Compound & Theory & Remark & Result \\
\hline
asymmetric 27.8° grain boundary (2 -8 7)/(-10 4 1) (Σ13) in bcc W & DFT (r2SCAN) & not checked against measurements & grain boundary energy 2.85 J m⁻² \\
fcc Cu symmetric tilt GB (Σ = 25, GB plane (710), tilt axis [001]) & DFT (PBEsol) & the same calculation in r2SCAN missed its lab check; a lower structure may exist; may depend on the cell's size & grain boundary energy 0.874 J m⁻² \\
Σ27 (115)[1-10] symmetric tilt grain boundary in rock-salt MgO & DFT (PBEsol) & not checked against measurements & grain boundary energy 2.131 J m⁻² \\
Σ99 (771)[1-10] symmetric tilt grain boundary in diamond-cubic Si & DFT (PBEsol) & not checked against measurements; a lower structure may exist; may depend on the cell's size & grain boundary energy 0.452 J m⁻² \\
the (41-52) twin boundary in hcp Ru & DFT (PBEsol) & the same calculation in r2SCAN missed its lab check & grain boundary energy 2.281 J m⁻² \\
the (30-31)[1-210] symmetric tilt grain boundary in hcp Zr & RPBE & the same calculation in r2SCAN missed its lab check; a lower structure may exist; may depend on the cell's size & grain boundary energy 0.504 J m⁻² \\
Σ43 (761)[-111] symmetric tilt grain boundary in fcc Ir & DFT (PBEsol) & the same calculation in r2SCAN missed its lab check; may depend on the cell's size & grain boundary energy 1.814 J m⁻² \\
Σ33 (441)[1-10] symmetric tilt grain boundary in fcc Au & DFT (r2SCAN) & this method missed its lab check & grain boundary energy 0.364 J m⁻²; excess volume per unit interface area 0.33 Å \\
the (101) twin boundary in monoclinic ZrO2 & DFT (r2SCAN) & not checked against measurements; a lower structure may exist & grain boundary energy 0.550 J m⁻²; interfacial excess volume per unit area 0.10 Å \\
Σ3 (552)/(112) asymmetric tilt grain boundary about [1$\bar{1}$0] in IrAl (CsCl structure) & DFT (PBEsol) & not checked against measurements & grain boundary energy 1.487 J m⁻² \\
Σ9 (552)/(-1-12)[1-10] asymmetric tilt grain boundary in bcc Fe & RPBE & the same calculation in r2SCAN missed its lab check & grain boundary energy 1.614 J m⁻² \\
(1 0 $\bar{1}$)/($\bar{3}$ 3 $\bar{2}$) asymmetric GB (θ = 83°) of MoSi$_{2}$ (C11b) & DFT (r2SCAN) & not checked against measurements & grain boundary energy 1.84 J m⁻² \\